DFT results

formula  symmetry  case  method  remark  result
NiCu2Zn5  I4/mmm  -  r²SCAN+rVV10  -  bulk modulus B 140 GPa
Ge₂VO₆  #15  -  r²SCAN+U  -  mean atomic volume 12.6 Å³/atom
Li2BaMg(PO4)2  P-3  -  r²SCAN  -  theoretical density 3.91 g/cm3; energy above the lowest-energy combination of other phases 0 meV per atom; energy of cohesion 5.44 eV per atom
CrB-type YSi  -  interstitial gold  r²SCAN  -  E_b of one added Au atom -2.08 eV; volume change on inserting one Au atom 25.6 Å³; total magnetic moment of the cell with one extra Au atom relative to the pristine cell 0.00 μB
Zn₃₂O₁₆TeS₁₅  #82  -  r²SCANh  -  ΔH_f -1.25 eV per atom
Ag₃NbTe₂Se₂  #35  -  r²SCAN  -  electronic contribution to the dielectric constant from r2SCAN 6.40
Ca₃MgO₄  #65  interstitial bromine  r²SCAN, against HSE06's band edges  -  donor ionization energy ΔE_D from the conduction band edge 2.58 eV; acceptor ionization energy ΔE_A from the valence band edge 3.04 eV; depth of the defect's deepest level from the nearer band edge 2.58 eV
LaBiOSe2  P4/nmm  -  r²SCAN+rVV10  -  ΔH_f -1.94 eV per atom
KCuO  #139  (110) surface  the study of adsorption in HSE06+D4 (starting from r²SCAN's structures)  -  ΔE_ads(CO) at the HSE06-D4 level -1.23 eV
SrNb2O4  Pbcm  (001) surface  r²SCAN  may be polar  E_surf 1.77 J/m²
Rb₂Pb₂Te₃  #199  -  r²SCAN+rVV10  -  G-modulus 11 GPa; Young's modulus 26 GPa
Ti₄AgGaC₂  #194  -  r²SCAN  -  elongation of the Wulff shape 1; equilibrium morphology flatness 1.46; surface area fraction of the dominant form on the equilibrium crystal shape 41 %; Wulff-shape surface energy Σγ_hkl A_hkl/ΣA_hkl 1.622 J/m²; formation energy of a 5-nanometer particle -0.491 eV per atom; sphericity of the equilibrium crystal shape 0.86